Ba1 Cr2 O6 Re1 in P6₃22 by r2SCAN with spin-orbit coupling in second variation -> orbital moment mL of the most magnetic atom calculated with r²SCAN -0.026 Bohr magnetons
Mn1 Os1 in Pm-3m by r2SCAN with spin-orbit coupling in second variation -> orbital moment mL of the most magnetic atom calculated with r²SCAN 0.086 Bohr magnetons
Co18 Ni1 Os1 Y4 in Imm2 by r2SCAN with spin-orbit coupling in second variation -> orbital moment mL of the most magnetic atom calculated with r²SCAN 0.119 Bohr magnetons
Ba8 Mn3 O24 Os4 W1 in R-3m by r2SCAN with spin-orbit coupling in second variation -> orbital moment mL of the most magnetic atom calculated with r²SCAN 0.022 Bohr magnetons
tetrairon mononitride in P-4m2 by r2SCAN with spin-orbit coupling in second variation -> orbital moment mL of the most magnetic atom calculated with r²SCAN 0.046 Bohr magnetons
Co1 Fe2 Ir1 Y2 in C2/m by r2SCAN with spin-orbit coupling in second variation -> orbital moment mL of the most magnetic atom calculated with r²SCAN 0.077 Bohr magnetons
Bi1 Mn2 Sb1 in Pmmn by r2SCAN with spin-orbit coupling in second variation -> orbital moment mL of the most magnetic atom calculated with r²SCAN 0.041 Bohr magnetons
Co1 Fe2 P2 W1 in Pmn2₁ by r2SCAN with spin-orbit coupling in second variation -> orbital moment mL of the most magnetic atom calculated with r²SCAN 0.075 Bohr magnetons